Simulation summary

When one Cl2 molecule in low-density a-SiO2 (at one cell's bottleneck, in a ring of 9 Si and 9 O atoms, centred 2.82 Å from the nearest atom of the undisturbed glass, closest contact Cl to O 2.96 Å) is calculated with PBE0-D3(BJ) on r²SCAN+rVV10 geometries (remark: not checked against measurements; the glass is a bond-switching model), the activation energy of permeability (peak of the lowest-barrier path across the glass, gas-phase reference) is -0.04 eV and the migration energy Em (deepest site to the peak of the lowest-barrier path across the glass) is 0.45 eV.
When one NO molecule in organosilicate glass (SiCOH) with CH3/Si = 2/3 (Si27C18O45H54 model) (at one cell's bottleneck, centred 1.68 Å from the nearest atom of the undisturbed glass, closest contact N to H 2.51 Å) is calculated with PBE0-D3(BJ) on r²SCAN+rVV10 geometries (remark: not checked against measurements; the glass is a bond-switching model; the search can miss sites where the gas takes an electron or reacts; one of the path's saddles is unconfirmed, so the barrier may be too low; the top is approximate, as no saddle converged), the activation energy of permeability (peak of the lowest-barrier path across the glass, gas-phase reference) is 0.01 eV and the migration energy Em (deepest site to the peak of the lowest-barrier path across the glass) is 0.27 eV.